{"formula": "reaction 3/4 Pt(s) + H2O2(g) → 1/4 Pt3O4(s) + H2O(g)", "xc": "r²SCAN+rVV10//rev-vdW-DF2", "remark": "not checked against measurements", "ZPE-uncorrected reaction energy (electronic energies only) [eV]": -2.16, "ΔG at 200 °C with each gas at 1 bar [eV]": -2.05, "ΔG at 300 °C with each gas at 1 bar [eV]": -2.03, "ΔG at 400 °C with each gas at 1 bar [eV]": -2.00}
{"formula": "amorphous InGaZnO4 generated with a cooling rate of 270 K/ps", "case": "In atom (with a share of the trapped electrons; neighbours O at 2.14, 2.20, 2.23 and 2.23 Å; nearest metal Zn at 2.58 Å; 1.97 Å from the defect) at an O vacancy with one H 3.0 Å away (charge -1; as H on metal; the missing O was bonded to 1 In, 1 Ga and 1 Zn; the metals nearest to the vacant site are Zn at 1.6 Å, In at 2.0 Å, Ga at 2.5 Å, Zn at 3.1 Å and Zn at 3.5 Å)", "xc": "LAK on r²SCAN geometries", "remark": "such values missed their lab check, which had only other elements; a learned potential made the glass; it may ionize in a larger cell; metals trap two of the electrons, and in HSE06 such forms are almost never as stable as charge +1; includes a lasting rearrangement of the glass", "indium-115 quadrupolar coupling C_Q [MHz]": 363, "EFG tensor asymmetry": 0.64}
{"formula": "amorphous In-Ga-Zn oxide (In:Ga:Zn = 5:1:6)", "case": "Ga atom (bonded to 4 O at 1.79 to 1.95 Å), defect-free, quenched sample 6", "xc": "LAK on r²SCAN geometries", "remark": "such values missed their lab check; a learned potential made the glass", "⁷¹Ga NMR quadrupolar coupling parameter C_Q [MHz]": 21.1}
{"formula": "HfZrO4", "sg": "Pc, no. 7", "case": "pair made of a substitutional Ta impurity at the Hf site and a Zr-site vacancy (Ta_Hf–V_Zr), polar orthorhombic phase, Hf and Zr in alternate (001) planes, charge -1, atom: Ta with 7 O at 1.90 to 2.29 Å, part of the defect", "xc": "HSE06 ΔSCF on r²SCAN geometries", "remark": "such values missed their lab check, which had only other elements; the frozen core may make Ta's shifts 10 to 20% too large", "Ta 4f binding energy minus that of tantalum substituting for hafnium in charge state +1 [eV]": -0.71}
{"formula": "the reaction Rh(MeCp)(chd)* → Rh(chd)* + (MeCp)* on Rh(111) precovered with 5.7 NH per nm²", "case": "1.57 nm² cell, chd: 1,3-cyclohexadiene", "xc": "r²SCAN+rVV10//rev-vdW-DF2", "remark": "the same calculation in rev-vdW-DF2 missed its lab check on clean surfaces' barriers; the barrier may be far too high, as the path may not begin at the reactant's lowest pose; the clean surface's value is doubtful; DFT didn't follow the whole path; the slab's lower magnetic state isn't used; it binds differently on the clean surface", "ΔE_a,app (covered − clean), with gas-phase reference states [eV]": 1.75}
{"formula": "α-cristobalite SiO2(101) with a single-silanol density of 4.9 nm⁻²", "case": "band of the O-H stretch of OH bonded to Si and Sn (one mode per cell) at the reacting site before the step Sn-O-H* + HfCl4 → Sn-O-HfCl3* + HCl (earlier: SnCl4 binds at O-H and loses Cl as HCl, then H2O replaces the grafted group's Cl with OH, releasing HCl (three times)), 1.6 nm² cell", "xc": "r²SCAN+rVV10", "average bond length for the stretching mode [Å]": 0.969, "longitudinal interatomic force constant (Cartesian IFC) of the bond [eV/Å²]": 46.6}
{"formula": "aqueous cleavage of the Si-O bond of Si(OH)2-O in the ring Si(OH)2O(SiH2O) (a cluster model of strained SiO2) by F⁻ with NH4⁺", "case": "3 further explicit waters, etchant at 1 mol/L, its parts already together, associative path", "xc": "ωB97M-V/SMD//B3LYP-D4", "remark": "this method missed its lab check", "Gibbs free energy of association of the separated reactants into the reactant complex at 25 °C [kJ mol⁻¹]": 9.6, "G(TS1) − G(separated reactants) for Si–F formation at 25 °C [kJ mol⁻¹]": 19.1, "ΔG(INT) vs. separated reactants (adduct, 25 °C) [kJ mol⁻¹]": -33.2, "G(TS2) − G(separated reactants) for the Si–O bond-breaking step at 25 °C [kJ mol⁻¹]": -28.1, "G_rel of the product complex (25 °C, reference: infinitely separated reactants) [kJ mol⁻¹]": -78.4}
{"formula": "amorphous Ga-Zn oxide (Ga:Zn = 1:2)", "case": "O atom (bonded to 2 Ga and 2 Zn; 3.29 Å from the defect) at interstitial H (charge +1; as a hydroxyl; nearest metals Zn at 2.5 Å, Zn at 2.5 Å, Zn at 2.5 Å, Zn at 2.8 Å and Zn at 2.8 Å)", "xc": "DFT-r2SCAN", "remark": "such values missed their lab check; a learned potential made the glass", "¹⁷O C_Q [MHz]": 2.19, "EFG tensor asymmetry": 0.39}
{"formula": "zinc-blende InP", "sg": "F-43m", "case": "Pt on In's site, charge +1, spin 1, about Cs symmetry, nucleus: In with 4 P at 2.55 to 2.60 Å, 4.13 Å from the atom with the most spin, mean of 2 alike", "xc": "DFT-HSE06", "remark": "the ground state is unsure; rough, as it's sensitive to the k-mesh; the isotropic part lacks core polarization", "smallest-magnitude principal component of the indium-115 hyperfine interaction [MHz]": 38.0, "principal ¹¹⁵In hyperfine coupling constant of intermediate magnitude [MHz]": 39.0, "¹¹⁵In hyperfine A-tensor eigenvalue with the largest absolute value [MHz]": 56.5}
{"formula": "wet-etch step in which HF2⁻(aq) cleaves the Si-Si bond of SiF3-SiF3 (cluster model of Si)", "case": "3 further explicit waters, etchant at 1 mol/L, associative path", "xc": "r²SCAN-D4/SMD//B3LYP-D4", "remark": "this method missed its lab check; no saddle was found, so a constrained structure stands in for it", "G(TS1) − G(separated reactants) for Si–F formation at 25 °C [kJ mol⁻¹]": -19.0}
{"formula": "Ti impurity at the Sigma 3 (112) symmetric tilt boundary about [1-10] in bcc W", "case": "one solute atom per 0.74 nm²", "xc": "RPBE", "remark": "only its sign in r2SCAN was checked against measurements", "ΔW_sep per solute atom (Rice-Wang), solute at the most stable site of either fracture surface, negative for embrittlement [eV]": -0.40}
{"formula": "surface reaction CCHCHCHCC_ads → CCHCHCHC_ads + C_ads over Pt(111)", "xc": "r²SCAN+rVV10//rev-vdW-DF2", "remark": "the same calculation in rev-vdW-DF2 missed its lab check", "barrier height from the adsorbed reactant to the transition state [eV]": 1.15}
{"formula": "clean (110) surface of molybdenum", "case": "band of the antisymmetric W-F stretch of F bonded to Mo and W (2 modes per cell) at the reacting site after the step WF6 → WF5* + F*, 1.1 nm² cell", "xc": "rev-vdW-DF2", "remark": "such values missed their lab check in r2SCAN+rVV10; the product may have lower forms", "harmonic vibrational frequency (intensity-weighted average) [cm^-1]": 488}
{"formula": "wurtzite GaN", "sg": "P63mc", "case": "F on N's site next to P on N's site, charge +1, spin 1/2, about C1 symmetry, nucleus: Ga with 3 N at 1.91 to 1.94 Å, 2.96 Å from the atom with the most spin", "xc": "DD-PBE0 on HSE06 geometries", "remark": "this charge is never the stable one", "⁶⁹Ga quadrupole coupling constant [MHz]": 62.1, "Voronoi atomic spin population ρ [electrons]": 0.152}
{"formula": "the gas-phase abstraction SiH2I2 + GeH3 → SiH2I + GeH3I", "xc": "ωB97M-V//ωB97X-D3(BJ)", "ΔH_rxn at 298 K [kJ mol⁻¹]": 23.9, "ΔG of reaction at 100 °C and 1 bar [kJ mol⁻¹]": 19.8, "ΔG of reaction at 200 °C and 1 bar [kJ mol⁻¹]": 18.4, "ΔG of reaction at 300 °C and 1 bar [kJ mol⁻¹]": 17.0, "ΔG of reaction at 400 °C and 1 bar [kJ mol⁻¹]": 15.6}
{"formula": "encounter complex of CoCl2 and H2O en route to the oxidative-addition product CoH(OH)Cl2 in the gas phase", "case": "quartet", "xc": "PW6B95-D3(BJ)//ωB97X-D3(BJ)", "remark": "not checked against measurements", "H(298 K) − ΣH(free reactants, 298 K) [kJ mol⁻¹]": -73.0}